1. monoclinic Cd3 Pb1 S3 Se1 (Cm), neutral missing Pb atom (v_Pb) (next to 2 S and 2 Se), 32-atom supercell, elemental reference states: DFT (PBEsol) defect formation energy 1.72 eV
2. rhombohedral ordered In0.5Ga0.5F3 (R-3), (11-20)-oriented surface, 5.2 Å slab: DFT (LDA) calculated band gap 3.66 eV